Simulation summary

r2SCAN-L run on Sr2N2Cl in C2/c, No. 15, (001) plane strained biaxially by -1% finished: computed energy band gap = 0.00 eV
HISS run on Y2Mn3RuSi4 in C222 finished: net spin moment = 1.25 μB/atom
DFT (r2SCAN) run on Zn3SSe2 in P3m1 finished: lowest optical phonon frequency at Γ (imaginary shown as negative) = 34.69 1/cm
PET-MAD-S 1.6+D3(BJ) (machine-learned potential) run on Ir4Se3SF4 in R3m, No. 160 finished: volume per atom = 17.1 Å³/atom
PET-OMat-S (machine-learned potential) run on Sc2LaSi6 in P6/mmm, No. 191 finished: B0 = 81 GPa
hybrid DFT (HSE06) run on HgZn5S4Te2 in Cm, No. 8 finished: lattice constant a = 15.05 Å, lattice parameter b = 4.070 Å, c-axis length = 9.675 Å, theoretical density = 5.305 g cm⁻³, average nearest-neighbour interatomic distance = 2.425 Å, β (conventional cell) = 105.8 degrees
DFT (r2SCAN) run on W6Al2GaC3 in Cm finished: theoretical density = 13.42 g cm⁻³, average nearest-neighbour interatomic distance = 2.295 Å, lattice constant a = 5.068 Å, lattice parameter b = 8.784 Å, c-axis length = 7.220 Å, β (conventional cell) = 103.5 degrees
DFT (LDA) run on RbBrCl2 in P6_3/mmc, No. 194 finished: C44 = -0.74 GPa
DFT (r2SCAN) run on Sc2SrSnO6 in R3, on the lattice of Sc2CaSnO6 finished: average nearest-neighbour interatomic distance = 2.069 Å, mean distance between the strontium site and the 6 closest atoms = 2.523 Å
M08-SO run on HfZrPtS6 in P3m1, No. 156, (0001) plane strained biaxially by +0.75% finished: computed min. direct gap = 4.255 eV
PET-OMAD-S (machine-learned potential) run on InAlN2 in Pmm2, No. 25 finished: volume per atom = 12.8 Å³/atom
hybrid DFT (HSE06) run on GaAl3Sb3As in Pmm2, No. 25 finished: computed energy band gap = 1.20 eV